Compound  Space group  Functional  Calculated density [g/cm^3]  Cohesive energy [eV per atom]  Density of states at the Fermi energy [per eV per atom]
BeLaSi  I4<sub>1</sub>md  DFT-r2SCAN  4.77  4.70  0.43